Formula & Symmetry & Method & Absorption cross section per unit volume of a small sphere in water from 400 to 700 nm [μm²/μm³] & Absorption cross section per unit volume of a small sphere in water from 700 to 1350 nm [μm²/μm³] \\
\hline
Ca$_2$GaGe$_3$Rh$_4$ & P$\bar{4}$m2 & r²SCAN & 23 & 5.2 \\
Sn$_{11}$Y$_5$ & Immm & r²SCAN & 14 & 3.9 \\
Au$_3$La$_6$N$_2$ & I4/mmm & r²SCAN & 32 & 8.1 \\
CdK$_2$Sb$_2$ & C2/m & r2SCAN+rVV10 & 10 & 3.0 \\
NdRh3C & Pm-3m & r²SCAN & 10 & 3.7 \\
Pd$_3$SiZn$_2$ & Cmmm & r²SCAN & 34 & 2.4 \\
Co$_2$FeSi & Fm$\bar{3}$m & r²SCAN & 12 & 9.0 \\
HfZrNiIr & F-43m & r²SCAN & 17 & 6.0 \\
BiIn$_2$Sn & P4mm & r2SCAN+rVV10 & 4.9 & 1.2 \\
SrNb4O6 & P4/mmm & r²SCAN & 22 & 8.5 \\
Al$_2$Ge$_4$Mo$_3$ & C2 & r²SCAN & 7.5 & 2.3 \\
CLa$_2$ & R$\bar{3}$m & r2SCAN+rVV10 & 17 & 8.8 \\
CoCuZr & Cmcm & r²SCAN & 13 & 4.3 \\
Sc3Ni3Si & C2/m & r²SCAN & 18 & 5.2 \\
Sr2Pb3 & P4/mbm & r²SCAN & 17 & 6.6 \\
Ga$_2$HgLi$_8$ & R$\bar{3}$m & r²SCAN & 44 & 2.8 \\